First-principles data

Mg3Ag4Al2 (C2/m) / DFT-r2SCAN / hyperbolic bandwidth: 0.00 eV / ⟨ε2^inter⟩ (800–2500 nm): 33
TiNbN2 (P4/mmm) / DFT-r2SCAN / hyperbolic bandwidth: 0.00 eV / ⟨ε2^inter⟩ (800–2500 nm): 12
Sr2Ca2Pd15 (R-3m) / DFT-r2SCAN / hyperbolic bandwidth: 0.00 eV / ⟨ε2^inter⟩ (800–2500 nm): 40
BiSc3N2 (P63/mmc) / DFT-r2SCAN / hyperbolic bandwidth: 0.00 eV / ⟨ε2^inter⟩ (800–2500 nm): 31
Mg3Ag4Ga2 (C2/m) / DFT-r2SCAN / hyperbolic bandwidth: 0.00 eV / ⟨ε2^inter⟩ (800–2500 nm): 47
Ge2SbS3 (P2_1/m) / r2SCAN+rVV10 / hyperbolic bandwidth: 0.31 eV / ⟨ε2^inter⟩ (800–2500 nm): 7.6
LaMgPt4Ga2 (R-3m) / DFT-r2SCAN / hyperbolic bandwidth: 0.00 eV / ⟨ε2^inter⟩ (800–2500 nm): 48
CaMgZn (P4/nmm) / DFT-r2SCAN / hyperbolic bandwidth: 0.00 eV / ⟨ε2^inter⟩ (800–2500 nm): 30